First-principles data

At the DFT (PBEsol) level, 4H-SiC [P6₃mc, No. 186] (-3.6% biaxial strain in the (0001) plane) shows an elastic strain energy of 54.83 meV/atom and an avg. in-plane stress (+ = tension) of -24.91 GPa.
At the HSE06 hybrid DFT level, InGa₄P₃Sb₂ [R3m, No. 160] (+1.5% biaxial strain in the (0001) plane) shows an elastic strain energy of 4.979 meV/atom and an avg. in-plane stress (+ = tension) of 2.091 GPa.
According to r2SCAN meta-GGA, FeSi-type RuSi [P2₁3, No. 198] (-1.5% uniaxial strain along [001]) has an elastic strain energy of 1.992 meV/atom and a tension-positive uniaxial stress of -3.323 GPa.
At the TM level, AlBN2 [P-4m2] (+0.75% biaxial strain in the (110) plane) shows an elastic strain energy of 1.178 meV/atom and an avg. in-plane stress (+ = tension) of 3.316 GPa.
At the HISS level, WC-type ZrS [P-6m2] (+2% biaxial strain in the (10-10) plane) shows an elastic strain energy of 13.44 meV/atom and an avg. in-plane stress (+ = tension) of 6.080 GPa.
At the SevenNet-l3i5 (machine-learned potential) level, Y₂GeO₅ [Cmc2₁, No. 36] (+2% biaxial strain in the (001) plane) shows an elastic strain energy of 7.069 meV/atom and an avg. in-plane stress (+ = tension) of 3.882 GPa.
According to SevenNet-l3i5 (machine-learned potential), Eu₂O₂Se [P3̄m1, No. 164] (-1% uniaxial strain along [11-20]) has an elastic strain energy of 0.449 meV/atom and a tension-positive uniaxial stress of -0.730 GPa.
According to DFT (PBEsol), Ga₃AlAs₃Sb [R3m, No. 160] (+3.6% shear strain between [0001] and [1-100]) has an elastic strain energy of 3.321 meV/atom and a shearing stress (τ) of 1.239 GPa.